Relaxed structures from a DFT study of interstitial H in amorphous In-Sn oxide (In:Sn = 9:1)

They can include metastable forms and reference structures, such as a clean host or a free molecule. Learned potentials proposed many of the starting structures, and made any amorphous part.

A periodic cell (HIn54O93Sn6, charge +1), relaxed in r2SCAN:
154
Lattice="12.5936 0 0 0 12.5936 0 0 0 12.5936" pbc="T T T"
In 4.959 8.915 0.077
In 7.327 11.981 0.104
O 8.236 4.523 0.155
O 0.188 7.161 0.216
O 5.168 2.379 0.279
In 9.954 3 0.427
O 1.732 3.266 0.414
O 6.358 7.231 0.405
O 9.278 11.242 0.355
O 11.29 1.362 0.648
In 10.639 6.635 0.702
In 0.072 9.241 0.781
O 3.343 7.832 1.023
In 8 8.401 0.954
In 2.519 12.005 1.026
In 0.459 4.829 1.102
O 10.531 8.723 1.496
O 1.133 0.825 1.709
In 3.982 5.776 1.812
O 1.638 10.213 1.841
O 11.736 11.123 1.788
O 7.248 2.725 2.036
O 6.544 12.384 2.033
O 8.95 6.717 2.096
O 5.06 9.773 2.124
In 5.399 1.664 2.269
In 7.846 4.887 2.278
Sn 9.814 10.683 2.254
O 9.696 3.667 2.393
O 1.973 5.469 2.389
O 7.933 9.866 2.405
O 3.636 0.475 2.523
O 0.048 3.141 2.531
O 11.773 5.925 2.457
In 2.17 2.548 2.585
O 4.074 3.561 2.706
In 11.815 1.035 2.757
In 3.194 9.086 2.792
O 5.898 5.636 2.92
O 9.71 12.579 3.141
Sn 6.287 10.826 3.329
O 0.091 8.328 3.407
O 3.904 7.248 3.498
In 10.567 7.716 3.455
In 8.516 2.251 3.654
In 11.268 4.246 3.732
In 0.249 10.401 3.706
In 1.045 6.517 3.9
O 10.301 9.827 4.079
Sn 5.776 7.298 4.168
O 12.477 12.355 4.289
O 5.891 2.032 4.35
O 10.684 2.271 4.42
O 7.703 4.243 4.421
O 2.399 10.301 4.373
O 2.107 1.799 4.532
In 5.333 4.048 4.486
In 3.05 12.458 4.478
O 7.744 7.357 4.668
O 5.764 9.238 4.674
O 10.568 6.105 4.779
O 5.081 11.866 4.787
O 7.618 11.054 4.898
O 0.403 4.698 4.991
In 9.557 11.842 5.133
O 2.071 7.349 5.531
O 8.512 1.29 5.577
In 8.712 5.65 5.65
O 5.265 6.214 5.761
In 8.072 9.09 5.841
In 6.436 0.85 5.903
In 1.631 3.125 6.025
O 3.767 3.962 5.961
O 0.021 10.165 6.01
In 1.883 9.29 6.312
Sn 10.312 2.146 6.446
O 2.249 12.187 6.386
In 0.141 12.4 6.361
O 10.133 4.163 6.483
In 5.333 10.426 6.454
In 3.231 5.999 6.589
In 11.917 5.291 6.728
O 9.51 10.369 6.724
O 10.649 0.076 6.755
O 9.468 7.68 6.847
O 12.369 2.126 6.888
In 11.159 9.006 7.003
O 12.302 7.278 7.116
O 3.628 9.712 7.23
O 1.601 4.912 7.381
O 6.607 8.932 7.389
O 6.2 12.052 7.368
O 7.689 5.701 7.473
O 6.157 2.291 7.573
In 5.924 6.935 7.693
O 2.351 2.297 7.868
In 4.27 3.084 7.997
In 2.535 0.221 8.316
O 3.893 7.09 8.32
O 5.254 4.92 8.383
O 9.977 2.091 8.459
O 0.44 12.379 8.528
In 9.784 11.341 8.582
In 8.868 7.09 8.736
O 1.37 8.95 8.741
O 12.073 4.814 8.843
In 7.151 4.151 8.872
O 11.362 9.964 8.938
In 11.962 1.511 9.041
In 6.319 0.635 9.093
In 0.36 7.121 9.071
In 3.446 9.092 9.238
O 4.252 0.852 9.333
In 1.448 4.059 9.316
O 8.807 9.416 9.436
O 8.214 12.39 9.415
O 6.897 7.362 9.709
O 2.619 11.234 9.742
O 10.909 7.078 9.8
O 5.061 10.415 9.765
O 8.743 5.287 9.903
O 7.361 2.414 9.996
O 3.434 3.78 9.975
In 6.835 9.495 9.957
In 0.561 10.669 10.044
O 10.703 0.083 10.245
In 4.319 5.773 10.231
Sn 9.125 1.418 10.255
O 1.675 6.059 10.257
O 0.563 2.492 10.377
In 10.718 4.826 10.365
In 10.313 8.86 10.727
O 6.094 4.67 10.904
O 4.051 7.851 10.916
Sn 4.117 12.047 10.906
O 10.286 2.879 10.953
O 6.017 0.046 11.22
In 7.443 6.144 11.511
O 1.586 9.26 11.617
O 11.641 9.992 11.667
O 0.553 12.107 11.723
H 2.361 9.801 11.903
O 2.983 0.87 11.973
In 3.536 3.125 11.957
In 2.201 7.166 11.993
O 9.155 7.515 11.953
In 6.929 2.961 12.111
O 6.886 9.836 12.123
O 8.423 1.361 12.234
In 0.772 1.524 12.248
In 11.126 12.009 12.307
O 3.582 5.327 12.352
O 3.743 10.748 12.403
O 11.266 4.802 12.451

A periodic cell (HIn54O93Sn6, charge +1), relaxed in HSE06:
154
Lattice="12.5936 0 0 0 12.5936 0 0 0 12.5936" pbc="T T T"
In 4.965 8.915 0.066
In 7.333 11.985 0.127
O 8.209 4.495 0.155
O 0.142 7.244 0.208
O 5.18 2.413 0.283
In 9.934 2.972 0.435
O 1.733 3.224 0.428
O 6.396 7.261 0.375
O 9.283 11.296 0.467
O 11.276 1.338 0.688
In 10.668 6.625 0.713
In 0.057 9.278 0.777
O 3.358 7.833 0.999
In 8.043 8.389 0.964
In 2.592 11.992 1.044
In 0.449 4.744 1.15
O 10.435 8.711 1.522
O 1.139 0.772 1.674
In 3.947 5.77 1.811
O 1.675 10.2 1.824
O 11.736 11.011 1.881
O 6.531 12.398 2.036
O 7.261 2.716 2.089
O 8.949 6.669 2.076
O 5.008 9.871 2.054
In 5.417 1.678 2.271
In 7.834 4.877 2.271
Sn 9.798 10.611 2.34
O 9.707 3.664 2.387
O 1.93 5.55 2.353
O 7.878 9.877 2.377
O 3.63 0.519 2.533
O 11.778 5.899 2.459
In 2.188 2.459 2.591
O 0.076 3.093 2.582
O 4.025 3.582 2.684
In 11.828 0.987 2.768
In 3.236 9.076 2.776
O 5.882 5.62 2.923
O 9.803 12.457 3.245
Sn 6.258 10.826 3.304
O 0.034 8.34 3.434
O 3.917 7.239 3.465
In 10.532 7.662 3.461
In 8.507 2.339 3.719
In 11.276 4.229 3.74
In 0.357 10.402 3.677
In 1.017 6.541 3.902
Sn 5.77 7.281 4.176
O 10.025 9.609 4.178
O 0.079 12.372 4.251
O 5.81 2.072 4.366
O 10.653 2.274 4.429
O 7.702 4.256 4.421
O 2.446 10.293 4.351
In 5.252 4.068 4.458
In 3.058 12.465 4.5
O 2.179 1.821 4.566
O 5.683 9.229 4.567
O 7.72 7.317 4.666
O 10.54 6.052 4.766
O 5.081 11.876 4.759
O 7.561 11.011 4.913
O 0.396 4.716 5.01
In 9.427 11.9 5.22
O 2.065 7.372 5.519
O 8.463 1.311 5.589
In 8.703 5.63 5.653
In 8.207 9.071 5.736
O 5.236 6.223 5.762
In 6.369 0.905 5.911
In 1.635 3.14 6.037
O 3.74 4.012 5.963
O 0.051 10.161 5.981
In 1.94 9.328 6.293
In 0.149 12.386 6.336
In 5.421 10.402 6.399
O 2.251 12.158 6.393
Sn 10.351 2.159 6.457
O 10.135 4.157 6.507
In 3.206 6.035 6.597
O 10.681 0.122 6.687
In 11.914 5.284 6.75
O 9.533 10.41 6.768
O 12.393 2.148 6.887
O 9.512 7.7 6.854
In 11.193 9.029 6.991
O 12.288 7.266 7.125
O 6.682 8.892 7.248
O 3.7 9.7 7.194
O 6.146 12.083 7.339
O 1.609 4.917 7.409
O 7.694 5.712 7.472
O 6.107 2.301 7.582
In 5.937 6.962 7.663
O 2.384 2.294 7.859
In 4.257 3.141 7.986
In 2.55 0.224 8.303
O 3.916 7.1 8.309
O 5.26 4.944 8.397
O 10.026 2.083 8.463
O 0.448 12.382 8.504
In 8.879 7.099 8.713
O 1.399 8.953 8.714
In 9.768 11.297 8.651
In 7.143 4.196 8.892
O 12.07 4.799 8.858
O 11.387 9.953 8.946
In 11.982 1.489 9.042
In 6.306 0.642 9.076
In 0.372 7.142 9.057
In 3.469 9.095 9.205
O 4.251 0.823 9.35
In 1.437 4.075 9.342
O 8.214 12.45 9.349
O 8.821 9.461 9.508
O 6.936 7.389 9.686
O 2.627 11.235 9.721
O 10.919 7.074 9.777
O 5.082 10.381 9.769
O 8.758 5.307 9.898
O 7.364 2.44 9.966
O 3.423 3.802 9.991
In 6.855 9.49 10.028
In 0.572 10.675 10.032
O 10.667 0.08 10.249
Sn 9.122 1.439 10.229
In 4.32 5.788 10.243
O 1.642 6.082 10.275
O 0.57 2.477 10.375
In 10.723 4.825 10.377
In 10.345 8.819 10.736
O 6.107 4.707 10.897
O 4.037 7.847 10.905
Sn 4.128 12.031 10.89
O 10.261 2.892 10.969
O 6.03 0.015 11.213
In 7.473 6.151 11.513
O 1.565 9.279 11.6
O 11.595 10.008 11.691
O 0.482 12.113 11.675
H 2.346 9.811 11.872
O 2.998 0.841 11.983
In 3.535 3.142 11.975
In 2.174 7.188 12.001
O 9.185 7.49 11.956
In 6.921 2.965 12.063
O 6.903 9.848 12.144
O 8.406 1.371 12.202
In 0.804 1.481 12.235
In 11.082 12.014 12.311
O 3.571 5.325 12.357
O 3.731 10.735 12.363
O 11.292 4.795 12.46

A periodic cell (HIn54O93Sn6, charge +1), relaxed in r2SCAN:
154
Lattice="12.5936 0 0 0 12.5936 0 0 0 12.5936" pbc="T T T"
O 8.235 4.478 0.147
In 4.96 8.918 0.06
In 7.301 12 0.127
O 0.086 7.27 0.225
O 5.143 2.451 0.33
In 9.951 2.989 0.405
O 6.414 7.277 0.351
O 1.736 3.215 0.482
O 9.244 11.308 0.475
O 11.272 1.34 0.692
In 10.657 6.6 0.724
In 0.007 9.298 0.796
In 8.082 8.427 0.899
O 3.336 7.837 1.001
In 2.546 11.966 1.044
In 0.449 4.744 1.174
O 10.352 8.744 1.529
O 1.113 0.758 1.725
In 3.923 5.761 1.814
O 1.631 10.185 1.841
O 11.687 11.056 1.901
O 7.238 2.691 2.07
O 8.936 6.658 2.063
O 4.966 9.876 2.055
O 6.52 12.412 2.061
In 5.38 1.686 2.301
In 7.824 4.854 2.274
O 9.706 3.647 2.38
O 1.903 5.584 2.386
O 7.838 9.863 2.393
Sn 9.742 10.646 2.351
O 3.606 0.512 2.535
O 11.765 5.894 2.483
In 2.186 2.45 2.602
O 0.071 3.102 2.623
O 3.996 3.624 2.723
In 11.803 1 2.79
In 3.196 9.063 2.796
O 5.88 5.631 2.887
O 9.698 12.516 3.249
Sn 6.227 10.823 3.309
O 12.552 8.363 3.412
O 3.889 7.223 3.482
In 10.452 7.67 3.467
In 8.539 2.245 3.644
In 0.303 10.416 3.713
In 11.251 4.226 3.768
In 0.956 6.575 3.933
Sn 5.767 7.287 4.138
O 10.011 9.667 4.209
O 0.001 12.383 4.295
O 5.674 2.099 4.404
O 10.649 2.247 4.421
O 7.673 4.206 4.404
O 2.422 10.333 4.357
In 5.217 4.12 4.5
In 3.043 12.46 4.526
O 2.162 1.796 4.581
O 7.726 7.315 4.627
O 5.649 9.225 4.582
O 10.516 6.041 4.765
O 5.076 11.901 4.782
O 7.521 10.984 4.95
O 0.387 4.714 5.091
In 9.407 11.851 5.236
O 2.041 7.471 5.501
O 8.432 1.298 5.571
In 8.662 5.603 5.631
O 5.237 6.18 5.726
In 8.188 9.045 5.75
In 6.343 0.95 5.917
In 1.571 3.135 6.004
O 3.607 4.064 6.012
O 0.019 10.191 5.993
In 1.955 9.443 6.336
Sn 10.266 2.119 6.443
In 5.482 10.44 6.411
In 0.103 12.421 6.386
O 10.061 4.123 6.481
O 2.222 12.156 6.451
In 3.16 6.106 6.576
O 10.617 0.081 6.729
O 12.34 2.115 6.826
In 11.833 5.231 6.824
O 9.49 7.657 6.815
O 9.498 10.376 6.816
O 12.23 7.241 7.045
In 11.17 9.013 6.97
O 3.768 9.723 7.185
O 6.692 8.89 7.301
O 6.229 12.117 7.358
O 7.668 5.702 7.458
O 6.105 2.353 7.593
O 1.506 5.27 7.623
In 5.91 6.952 7.667
O 2.281 2.426 7.884
In 4.231 3.167 8.018
O 3.889 7.129 8.315
In 2.461 0.324 8.355
O 9.889 2.019 8.438
O 5.26 4.966 8.411
O 1.463 9.005 8.595
O 0.378 12.495 8.572
In 8.85 7.093 8.696
In 9.803 11.299 8.68
O 11.955 4.243 8.781
In 0.626 7.115 8.845
In 7.151 4.154 8.866
O 11.434 9.93 8.944
In 6.303 0.638 9.106
In 11.922 1.719 9.054
In 3.519 9.151 9.199
O 4.223 0.896 9.329
In 1.432 4.074 9.389
O 8.887 9.324 9.478
O 8.176 12.315 9.503
O 11.066 6.925 9.652
O 6.882 7.371 9.701
O 2.617 11.265 9.711
O 5.127 10.451 9.769
O 8.767 5.288 9.877
O 7.355 2.403 9.984
O 3.439 3.83 9.997
In 6.906 9.507 9.987
In 0.556 10.733 10.054
O 10.692 0.075 10.265
Sn 9.107 1.389 10.264
In 4.367 5.807 10.278
O 0.695 2.402 10.428
In 10.76 4.836 10.354
O 1.495 6.04 10.365
In 10.501 8.678 10.643
O 10.322 2.845 10.923
O 6.116 4.675 10.911
O 4.008 7.867 10.903
Sn 4.104 12.067 10.899
O 5.979 0.116 11.259
In 7.493 6.133 11.502
O 1.532 9.273 11.55
O 11.549 9.999 11.693
H 2.319 9.803 11.828
O 0.52 12.046 11.797
O 9.242 7.445 11.901
O 2.982 0.856 12
In 3.503 3.125 11.966
In 2.13 7.194 12.011
In 6.9 2.946 12.094
O 6.906 9.871 12.123
O 8.412 1.376 12.239
In 0.768 1.467 12.287
O 3.544 5.333 12.348
O 3.708 10.729 12.347
In 11.059 12 12.324
O 11.306 4.766 12.458

A periodic cell (HIn54O93Sn6, charge +1), relaxed in HSE06:
154
Lattice="12.5936 0 0 0 12.5936 0 0 0 12.5936" pbc="T T T"
In 4.957 8.917 0.062
In 7.301 11.999 0.132
O 8.209 4.467 0.162
O 0.073 7.333 0.231
O 5.163 2.444 0.327
O 6.427 7.291 0.339
In 9.944 2.976 0.41
O 1.735 3.194 0.474
O 9.246 11.338 0.511
O 11.271 1.332 0.701
In 10.683 6.612 0.737
In 0.023 9.349 0.762
In 8.089 8.408 0.929
O 3.339 7.841 0.987
In 2.601 11.966 1.06
In 0.441 4.693 1.195
O 10.319 8.738 1.548
O 1.129 0.737 1.696
In 3.909 5.769 1.817
O 1.654 10.19 1.835
O 11.697 11.007 1.919
O 4.952 9.91 2.036
O 7.252 2.681 2.106
O 8.945 6.64 2.063
O 6.511 12.402 2.052
In 5.405 1.682 2.305
In 7.829 4.851 2.284
O 9.723 3.642 2.368
O 1.887 5.607 2.358
O 7.833 9.87 2.385
Sn 9.749 10.623 2.367
O 3.619 0.527 2.538
O 11.779 5.876 2.484
In 2.189 2.416 2.596
O 0.085 3.079 2.642
O 3.965 3.629 2.707
In 11.816 0.971 2.781
In 3.217 9.068 2.788
O 5.871 5.615 2.912
Sn 6.227 10.816 3.299
O 9.751 12.461 3.28
O 3.907 7.231 3.457
In 10.46 7.663 3.474
O 12.544 8.349 3.463
In 8.546 2.303 3.683
In 0.328 10.4 3.701
In 11.255 4.221 3.77
In 0.951 6.563 3.925
Sn 5.763 7.272 4.159
O 9.967 9.612 4.221
O 0.069 12.375 4.266
O 5.66 2.132 4.411
O 10.644 2.254 4.421
O 7.73 4.223 4.394
O 2.428 10.319 4.353
In 5.135 4.122 4.481
O 5.628 9.217 4.544
In 3.05 12.453 4.524
O 2.2 1.804 4.574
O 7.707 7.303 4.657
O 10.513 6.034 4.756
O 5.08 11.899 4.753
O 7.513 10.962 4.949
O 0.392 4.704 5.105
In 9.368 11.871 5.253
O 2.043 7.44 5.492
O 8.418 1.31 5.572
In 8.675 5.602 5.638
O 5.217 6.163 5.726
In 8.214 9.043 5.744
In 6.325 0.982 5.92
In 1.575 3.108 6.003
O 3.582 4.075 6.02
O 0.036 10.18 5.997
In 1.958 9.398 6.317
Sn 10.298 2.128 6.44
In 5.481 10.434 6.382
O 2.22 12.206 6.432
In 0.109 12.4 6.359
O 10.086 4.124 6.481
In 3.153 6.107 6.599
O 10.641 0.109 6.666
O 12.359 2.125 6.832
In 11.851 5.23 6.831
O 9.494 7.68 6.845
O 9.515 10.396 6.824
In 11.181 9.022 6.984
O 12.212 7.236 7.074
O 6.681 8.876 7.238
O 3.747 9.772 7.169
O 6.165 12.137 7.331
O 7.672 5.696 7.462
O 6.06 2.356 7.599
O 1.524 5.292 7.665
In 5.925 6.952 7.651
O 2.293 2.426 7.891
In 4.215 3.194 8.024
In 2.479 0.31 8.337
O 3.922 7.156 8.282
O 9.946 2.026 8.435
O 5.247 4.978 8.434
O 0.395 12.478 8.544
O 1.471 8.97 8.589
In 8.863 7.082 8.702
In 9.771 11.267 8.711
O 11.966 4.316 8.799
In 7.134 4.186 8.891
In 0.61 7.1 8.864
In 11.945 1.666 9.039
O 11.431 9.933 8.952
In 6.286 0.646 9.088
In 3.52 9.14 9.17
O 4.216 0.863 9.339
In 1.422 4.079 9.41
O 8.178 12.385 9.421
O 8.873 9.37 9.525
O 11.033 6.944 9.67
O 6.917 7.377 9.689
O 2.613 11.26 9.701
O 5.12 10.403 9.779
O 8.767 5.295 9.887
O 7.349 2.422 9.963
O 3.426 3.834 10.022
In 6.895 9.48 10.039
In 0.556 10.734 10.034
Sn 9.102 1.416 10.233
O 10.657 0.079 10.255
In 4.368 5.803 10.305
O 0.652 2.41 10.425
In 10.757 4.838 10.367
O 1.472 6.049 10.395
In 10.483 8.681 10.664
O 10.276 2.872 10.94
O 6.127 4.696 10.915
O 3.995 7.847 10.893
Sn 4.105 12.045 10.886
O 5.987 0.067 11.234
In 7.512 6.134 11.518
O 1.525 9.294 11.542
O 11.517 10.012 11.695
O 0.466 12.06 11.741
H 2.314 9.82 11.809
O 9.247 7.443 11.925
O 2.991 0.831 12.002
In 3.517 3.139 11.996
In 2.115 7.214 12.016
In 6.905 2.948 12.074
O 6.902 9.87 12.142
O 8.397 1.374 12.205
In 0.796 1.439 12.267
O 3.703 10.721 12.334
In 11.029 12.017 12.302
O 3.561 5.324 12.366
O 11.316 4.78 12.465

A periodic cell (HIn54O93Sn6, charge +1), relaxed in r2SCAN:
154
Lattice="12.5936 0 0 0 12.5936 0 0 0 12.5936" pbc="T T T"
In 4.95 8.937 0.013
O 8.229 4.492 0.142
In 7.337 11.983 0.127
O 5.162 2.442 0.28
O 0.15 7.149 0.279
In 9.942 2.97 0.419
O 1.725 3.246 0.432
O 6.379 7.251 0.352
O 9.277 11.286 0.511
O 11.272 1.32 0.7
In 10.582 6.543 0.738
In 8.015 8.412 0.933
In 2.47 11.951 0.944
O 3.325 7.812 0.976
In 12.514 9.127 1.007
In 0.452 4.802 1.1
O 10.376 8.698 1.567
O 1.118 0.791 1.69
In 3.929 5.778 1.773
O 1.617 10.146 1.761
O 11.683 11.033 1.985
O 7.233 2.698 2.056
O 8.89 6.658 2.091
O 5.052 9.754 2.055
O 6.541 12.384 2.059
In 5.377 1.653 2.241
In 7.784 4.856 2.263
O 9.687 3.667 2.385
O 1.936 5.483 2.373
O 7.854 9.844 2.428
Sn 9.736 10.636 2.405
O 3.603 0.487 2.47
O 11.752 5.909 2.479
In 2.182 2.494 2.56
O 0.062 3.129 2.576
O 4.035 3.6 2.653
In 3.205 9.075 2.719
In 11.829 1.036 2.798
O 5.832 5.685 2.916
O 0.026 8.366 3.334
Sn 6.227 10.81 3.319
O 9.701 12.493 3.304
In 10.453 7.642 3.479
In 8.52 2.255 3.647
O 3.761 7.236 3.56
In 0.339 10.453 3.716
In 11.257 4.233 3.759
In 0.984 6.537 3.831
Sn 5.699 7.331 4.177
O 10.013 9.599 4.239
O 5.729 2.063 4.342
O 2.467 10.363 4.276
O 0.147 12.456 4.263
O 10.653 2.258 4.407
In 5.239 4.078 4.431
O 7.63 4.215 4.402
In 3.082 12.517 4.464
O 2.217 1.855 4.556
O 5.599 9.259 4.593
O 7.68 7.312 4.683
O 10.498 6.045 4.777
O 5.106 11.921 4.787
O 0.367 4.768 5.028
O 7.539 10.928 4.982
In 9.372 11.881 5.297
O 8.443 1.33 5.582
In 8.651 5.589 5.636
O 1.841 7.415 5.653
O 5.192 6.322 5.807
In 8.31 9.01 5.773
In 6.348 0.986 5.919
O 0.041 10.226 5.902
In 1.635 3.19 6.001
O 3.74 4.051 5.953
H 1.037 7.341 6.294
In 2.125 9.759 6.319
Sn 10.301 2.143 6.441
In 5.625 10.456 6.434
O 2.28 12.068 6.417
In 0.136 12.472 6.352
O 10.094 4.143 6.491
In 3.221 6.054 6.648
O 10.661 0.118 6.692
O 12.383 2.139 6.808
O 9.591 10.387 6.848
In 11.905 5.233 6.863
O 9.648 7.672 6.861
In 11.307 9.036 6.994
O 12.414 7.223 7.197
O 3.959 9.633 7.189
O 6.834 8.909 7.347
O 1.586 4.936 7.398
O 6.346 12.149 7.357
O 7.696 5.763 7.468
O 6.16 2.372 7.593
In 5.921 7.025 7.707
O 2.387 2.305 7.8
In 4.27 3.148 7.999
O 1.515 9.16 8.229
In 2.521 0.281 8.341
O 9.956 1.997 8.448
O 5.273 4.978 8.373
O 3.868 7.105 8.373
O 0.418 12.473 8.532
In 8.897 7.133 8.714
In 9.849 11.262 8.734
O 11.967 4.27 8.784
In 7.167 4.182 8.852
In 11.98 1.692 9.02
O 11.495 9.88 9.02
In 6.371 0.659 9.113
In 0.55 7.526 9.19
In 3.438 9.16 9.233
O 4.293 0.858 9.315
In 1.441 4.109 9.348
O 8.922 9.361 9.544
O 8.232 12.315 9.525
O 11.041 6.981 9.746
O 6.925 7.395 9.709
O 2.648 11.274 9.731
O 5.126 10.44 9.787
O 8.784 5.307 9.88
O 7.432 2.42 9.966
O 3.448 3.804 9.95
In 6.916 9.526 9.983
In 0.614 10.732 10.106
In 4.345 5.795 10.248
O 1.559 6.025 10.24
O 10.749 0.031 10.307
Sn 9.172 1.376 10.279
In 10.763 4.832 10.348
O 0.731 2.404 10.382
In 10.488 8.731 10.77
O 1.333 8.799 10.754
O 10.368 2.837 10.943
O 6.124 4.67 10.87
O 4.078 7.872 10.902
Sn 4.162 12.07 10.906
O 6.043 0.126 11.257
In 7.472 6.141 11.491
O 11.644 9.949 11.846
O 0.59 12.035 11.84
O 2.986 0.885 11.946
In 3.506 3.11 11.927
In 2.151 7.232 11.927
O 9.209 7.463 11.952
In 6.918 2.944 12.053
O 6.936 9.861 12.13
O 8.441 1.381 12.247
In 0.761 1.501 12.256
O 3.548 5.324 12.311
O 3.811 10.791 12.397
In 11.123 11.954 12.39
O 11.275 4.761 12.455

A periodic cell (HIn54O93Sn6, charge +1), relaxed in HSE06:
154
Lattice="12.5936 0 0 0 12.5936 0 0 0 12.5936" pbc="T T T"
In 4.945 8.938 0.017
In 7.335 11.988 0.132
O 8.198 4.48 0.157
O 5.184 2.425 0.271
O 0.118 7.203 0.299
O 6.394 7.276 0.338
In 9.931 2.957 0.419
O 1.726 3.224 0.428
O 9.273 11.337 0.555
O 11.272 1.321 0.71
In 10.608 6.548 0.748
In 8.034 8.406 0.941
O 3.316 7.82 0.958
In 12.482 9.167 1.003
In 2.501 11.942 0.961
In 0.443 4.742 1.134
O 10.346 8.702 1.587
O 1.123 0.768 1.664
In 3.908 5.791 1.775
O 1.616 10.141 1.758
O 5.022 9.792 2.042
O 11.677 11.008 2.02
O 6.526 12.371 2.048
O 7.24 2.683 2.101
O 8.897 6.637 2.08
In 5.395 1.639 2.238
In 7.794 4.841 2.275
O 9.701 3.653 2.375
O 1.915 5.527 2.354
O 7.849 9.847 2.418
Sn 9.73 10.635 2.425
O 3.602 0.496 2.474
O 11.759 5.878 2.482
In 2.19 2.442 2.562
O 0.084 3.104 2.606
O 4.003 3.593 2.628
In 3.206 9.073 2.711
In 11.842 1.015 2.789
O 5.827 5.657 2.936
Sn 6.227 10.799 3.307
O 9.717 12.467 3.335
O 12.591 8.355 3.363
O 3.804 7.246 3.52
In 10.432 7.639 3.482
In 8.541 2.28 3.67
In 0.344 10.436 3.723
In 11.258 4.224 3.769
In 0.941 6.527 3.825
Sn 5.712 7.312 4.189
O 9.977 9.567 4.246
O 0.163 12.444 4.25
O 2.461 10.345 4.275
O 5.679 2.061 4.35
O 10.653 2.265 4.412
In 5.191 4.059 4.39
O 7.657 4.21 4.401
In 3.098 12.504 4.467
O 2.234 1.843 4.563
O 5.626 9.242 4.561
O 7.68 7.295 4.702
O 10.478 6.039 4.757
O 5.11 11.904 4.754
O 0.361 4.765 5.044
O 7.539 10.92 4.979
In 9.346 11.901 5.318
O 8.438 1.347 5.588
In 8.655 5.574 5.639
O 1.845 7.383 5.639
O 5.176 6.352 5.822
In 8.325 9.008 5.768
In 6.344 1.02 5.924
O 3.74 4.076 5.934
O 0.048 10.219 5.913
In 1.652 3.178 6.007
H 1.053 7.331 6.276
In 2.126 9.761 6.322
In 0.143 12.467 6.331
Sn 10.334 2.155 6.441
In 5.647 10.454 6.4
O 2.276 12.057 6.401
O 10.128 4.147 6.487
O 10.681 0.147 6.647
In 3.224 6.06 6.659
O 12.406 2.142 6.818
In 11.928 5.236 6.877
O 9.652 7.698 6.887
O 9.601 10.409 6.857
In 11.307 9.045 7.006
O 12.415 7.228 7.204
O 3.967 9.677 7.162
O 6.834 8.901 7.305
O 6.289 12.17 7.331
O 1.62 4.906 7.415
O 7.706 5.754 7.473
O 6.127 2.374 7.601
In 5.941 7.027 7.699
O 2.437 2.265 7.769
In 4.26 3.178 7.991
O 1.563 9.121 8.234
In 2.553 0.251 8.317
O 10.01 2.016 8.447
O 5.263 4.985 8.388
O 3.904 7.117 8.361
O 0.447 12.456 8.509
In 8.908 7.128 8.72
O 11.985 4.355 8.809
In 9.827 11.239 8.76
In 7.149 4.211 8.876
In 12.005 1.635 9.008
O 11.499 9.892 9.019
In 6.357 0.662 9.098
In 0.542 7.525 9.189
In 3.485 9.157 9.189
O 4.292 0.813 9.329
In 1.431 4.13 9.379
O 8.241 12.379 9.45
O 8.922 9.39 9.586
O 11.025 6.995 9.747
O 6.954 7.403 9.701
O 2.656 11.253 9.723
O 5.141 10.406 9.798
O 7.423 2.437 9.946
O 8.782 5.318 9.891
O 3.434 3.802 9.968
In 6.923 9.507 10.033
In 0.623 10.73 10.097
Sn 9.168 1.407 10.248
O 1.593 6.054 10.241
O 10.722 0.046 10.294
In 4.321 5.803 10.263
O 0.694 2.418 10.373
In 10.754 4.836 10.36
In 10.501 8.725 10.778
O 1.21 8.795 10.775
O 6.125 4.699 10.87
O 4.04 7.882 10.899
Sn 4.165 12.051 10.902
O 10.323 2.866 10.955
O 6.053 0.082 11.238
In 7.484 6.145 11.505
O 0.544 12.044 11.794
In 2.112 7.28 11.931
O 11.569 9.979 11.876
O 2.993 0.864 11.952
In 6.918 2.953 12.026
In 3.524 3.129 11.957
O 9.223 7.457 11.966
O 6.939 9.864 12.149
O 8.429 1.39 12.213
In 0.799 1.476 12.23
O 3.572 5.313 12.326
O 3.802 10.785 12.387
In 11.09 11.984 12.37
O 11.289 4.768 12.461
